Computed values

HSE06 hybrid DFT predicts that a free-standing 2D crystal of Zn2PI (remark: doubtful) has an ionization potential (IP) of 4.5 eV.